crystal & space group & system & observed & theory & remark & surface energy [J/m²] \\
\hline
magnesium germanium nitride(11-20) surface & P3m1 & t_film = 4.8 Å & - & PBEsol & - & 1.41 \\
Li2VO2F & C2/m & (110) surface, 7.9 Å film & - & r2SCAN+D3(BJ) & - & 1.49 \\
In2AlSb2As(010) surface & Imm2 & t_film = 6.6 Å & - & r2SCAN & doubtful: it includes the strain energy of another functional's geometry & 0.54 \\
layered LiMoO2(11-20) surface & R-3m & t_film = 8.3 Å & - & LDA & doubtful: it includes the strain energy of another functional's geometry & 2.09 \\
sodium zinc antimonide(100) surface & P4/nmm & t_film = 11.0 Å & - & PET-MAD-S 1.6 (machine-learned potential) & - & 0.45 \\
Ge2SiN4(010) surface & P2_1/m & t_film = 6.0 Å & - & LDA & - & 2.51 \\
palladium ditelluride(11-20) surface & P-3m1 & t_film = 8.1 Å & - & PBEsol & - & 0.76 \\
copper gallium telluride(11-20) surface & R-3m & t_film = 4.0 Å & - & rSCAN & doubtful: it includes the strain energy of another functional's geometry & 0.06 \\
In2AlP2As(11-20) surface & P3m1 & t_film = 6.2 Å & - & PBE & - & 0.65 \\
cubic zirconium nitride(110) surface & - & t_film = 4.8 Å & - & LDA & doubtful: it includes the strain energy of another functional's geometry & 3.19 \\
β-tin(100) surface & I4_1/amd & t_film = 17.8 Å & Sn (I41/amd): mean surface energy 0.685 J/m² (solid-vapour, at the melting point) & CHGNet 0.3.0 (machine-learned potential) & - & 0.15 \\
LaNiZnSi(100) surface & Cmmm & t_film = 10.4 Å & - & PBE & - & 1.08 \\
Ru3Ga4(001) surface & C2/m & t_film = 9.6 Å & - & PBEsol & - & 1.62 \\
tetragonal zirconia(100) surface & - & t_film = 10.9 Å & ZrO2 (tetragonal, P42/nmc): mean surface energy 0.9 J/m² (powder, nanostructure, surface enthalpy, nanocrystalline, area from XRD crystallite size, oxide melt solution calorimetry) & PBE & - & 0.89 \\
AuGa(001) surface & Pnma & t_film = 16.1 Å & - & PBE & - & 0.82 \\
altaite (lead telluride) & - & (110) surface plane, t_film = 4.6 Å & - & WC & doubtful: it includes the strain energy of another functional's geometry & 0.26 \\
Nb2O5 & Pmmn & (010) surface, 6.4 Å film & - & PBE & doubtful: it includes the strain energy of another functional's geometry & 0.53 \\
In2GaAsSb2(11-20) surface & P3m1 & t_film = 4.4 Å & - & r2SCAN & - & 0.40 \\
molybdenum phosphide(11-20) surface & P-6m2 & t_film = 4.8 Å & - & PBEsol & - & 2.57 \\
GeZrO4 & P21/m & (010) surface, 7.4 Å film & - & WC & doubtful: it includes the strain energy of another functional's geometry & 0.78 \\
AgFeAs & P4/nmm & (001) surface, 6.1 Å film & - & PBE & doubtful & 0.67 \\
ordered Hf0.5Zr0.5C(110) surface & P4/mmm & t_film = 9.4 Å & - & PET-OMAD-S (machine-learned potential) & - & 1.87 \\
LiMg2Ag & Fm-3m & (110) surface, 4.7 Å film & - & PBEsol & doubtful: it includes the strain energy of another functional's geometry & 0.91 \\
GeSiCSn & R3m & (11-20) surface, 7.4 Å film & - & optB86b-vdW & doubtful: it includes the strain energy of another functional's geometry & 1.26 \\
α-PbF2 & Pnma & (010) surface, 5.8 Å film & - & PBE & doubtful: it includes the strain energy of another functional's geometry & 0.44 \\
delta′-NbN & P63/mmc & (11-20) surface, 8.9 Å film & - & PET-OMAD-S (machine-learned potential) & - & 2.53 \\
beta-silicon nitride(0001) surface & - & t_film = 7.3 Å & Si3N4 (phase not stated): mean surface energy 1.8 J/m² (clean powder) & r2SCAN+D3(BJ) & - & 3.27 \\
Ta3CN2 & Amm2 & (010) surface, 18.5 Å film & - & PBEsol & doubtful: it includes the strain energy of another functional's geometry & 3.38 \\
AgCdSb(110) surface & F-43m & t_film = 9.3 Å & - & PBE & doubtful: it includes the strain energy of another functional's geometry & 0.39 \\
HfNF(110) surface & F-43m & t_film = 5.4 Å & - & PET-OMAD-S (machine-learned potential) & - & 1.26 \\
Ti2AgIn(110) surface & P4mm & t_film = 9.3 Å & - & RPBE & doubtful: it includes the strain energy of another functional's geometry & 0.86 \\
InGaAlAs3 & P3m1 & (11-20) surface, 4.2 Å film & - & MACE-MPA-0+D3(BJ) (machine-learned potential) & - & 0.69 \\